First-principles data

Formula	System	Method	Remark	Result
NH2 adsorbed at the Si-terminated (011) face of MnP-structured RhSi, with axes b < a < c	-	rev-vdW-DF2	-	minimum adsorbate–surface N–Si distance 1.72 Å; intra-adsorbate N–H bond length 1.02 Å
SiN on Si-terminated NbSi2(10-12)	-	rev-vdW-DF2	-	minimum adsorbate–surface N–Si distance 1.79 Å; minimum adsorbate–surface N–Nb distance 2.19 Å; shortest Si-Si bond length at the adsorbate/surface interface 2.61 Å; minimum adsorbate–surface Si–Nb distance 2.93 Å; intra-adsorbate N–Si bond length 1.79 Å
NH2/NiSi(010) adsorption system, bare substrate, Pnma axes with b < a and b < c	not dissociated, surface concentration 0.89E14 cm-2	rev-vdW-DF2	may include a relaxation of the slab itself; the thin slab distorts; the surface is metastable, as it has a lower form	shortest N-Si bond length between adsorbate and surface 1.72 Å
SiFN(CH3)2 adsorbate on PtSi(011) with Si termination, indexed with axes b < a < c	-	rev-vdW-DF2	-	minimum adsorbate–surface N–Si distance 1.95 Å; minimum adsorbate–surface Si–Pt distance 2.35 Å; shortest Si-Si bond length at the adsorbate/surface interface 2.86 Å; longest C-N bond length in the adsorbate 1.50 Å; intra-adsorbate N–Si bond length 1.92 Å; intra-adsorbate Si–F bond length 1.62 Å
atomic N adsorbed on Si-terminated C49-TiSi2(021) (axes a < c < b)	-	rev-vdW-DF2	-	minimum adsorbate–surface N–Si distance 1.73 Å; minimum adsorbate–surface N–Ti distance 2.24 Å
SiIN(C(CH3)(NCH3))(CH3) adsorbed on the Si-terminated (111) surface of NiSi2	-	rev-vdW-DF2	-	minimum adsorbate–surface N–Si distance 1.90 Å; minimum adsorbate–surface Si–Ni distance 2.24 Å; shortest Si-Si bond length at the adsorbate/surface interface 2.28 Å; longest C-N bond length in the adsorbate 1.47 Å; d_C–C of the adsorbed species 1.50 Å; intra-adsorbate N–Si bond length 1.82 Å
aniline adsorbed on bare Si0.5Ge0.5(100), with buckled dimers (p(2×2))	not dissociated, surface concentration 0.82E14 cm-2	r2SCAN+rVV10	one random arrangement of the alloy	shortest N-Si bond length between adsorbate and surface 1.98 Å; maximum adsorption-induced C–N bond length change 0.065 Å; maximum adsorption-induced N–H bond length change 0.017 Å; largest change in C–C bond distance upon adsorption -0.013 Å